DFT results

r2SCAN, against HSE06's band edges run on monoclinic N4 Si1 Sn1 Zn2 (No. 7), Li-on-Zn substitution finished: dopant acceptor level above the VBM = 0.52 eV, distance of the deepest charge transition level from the closer band edge = 0.52 eV
HSE06 hybrid DFT run on monoclinic Cu2 Mg1 Si1 Te4 (No. 7) finished: calculated band gap = 1.39 eV
r2SCAN meta-GGA run on tetragonal Fe6 Mo1 Sn4 (No. 139) finished: crystallographic density Dx = 7.77 g cm⁻³, energy relative to competing phases = 211 meV atom⁻¹, cohesion energy = 4.03 eV per atom, electronic DOS g(EF) = 0.47 per eV per atom
r2SCAN meta-GGA run on orthorhombic B4 In1 Mo4 (No. 59) finished: ΔEf = -0.40 eV per atom
r2SCAN+rVV10 run on tetragonal As2 Se4 Si1 (No. 84), (201) surface finished: surface formation energy = 0.37 J/m2
r2SCAN meta-GGA run on cubic Al1 Li2 Pt1 (No. 216) finished: bulk modulus = 91 GPa
r2SCAN meta-GGA run on NaAlSe2 (I-42d), (211) surface finished: surface formation energy = 0.52 J/m2
GW (G0W0 from r2SCAN) run on hexagonal As2 In1 O6 (No. 173), start: r²SCAN finished: calculated band gap = 5.21 eV
r2SCAN meta-GGA run on hexagonal Al3 N8 Ta1 W3 (No. 194), (10-11) surface (remark: may be polar) finished: surface formation energy = 2.78 J/m2
r2SCAN meta-GGA run on cubic As1 Co3 (No. 225) finished: bulk modulus = 186 GPa
HSE06 hybrid DFT run on orthorhombic Al5 As9 Be2 Si2 (No. 20) finished: magnetic moment per atom = 0.00 μ_B/atom
r2SCAN meta-GGA run on alpha-magnesium pyrophosphate finished: magnetic moment per atom = 0.00 μ_B/atom